According to DD-PBE0 on HSE06 geometries, a Pt-for-Ga substitution in zinc-blende GaAs (charge 0, spin 3/2, about Td symmetry, nucleus: As with 4 Ga at 2.45 to 2.46 Å, 10.12 Å from the atom with the most spin, mean of 12 alike) (remark: the ground state is unsure; the isotropic part lacks core polarization) has an A_iso(⁷⁵As) of 4.26 MHz and an axial hyperfine interaction parameter b for ⁷⁵As (where A∥ = a + 2b) of 0.80 MHz.